Q: What does r2SCAN meta-GGA give for orthorhombic intermetallic Sc2Au3Ga5 [Cmc21, orthorhombic]?
A: The ΔEf is -0.56 eV atom⁻¹.

Task: estimate the r2SCAN meta-GGA result for monoclinic intermetallic PtAu2Ga2Sn2 [C2/m, monoclinic].
Answer: interband imaginary permittivity ε″ at 0.5 eV 79, interband imaginary permittivity ε″ at 0.75 eV 62, interband imaginary permittivity ε″ at 1 eV 44, interband imaginary permittivity ε″ at 1.25 eV 36, interband imaginary permittivity ε″ at 1.5 eV 28 and interband imaginary permittivity ε″ at 2 eV 21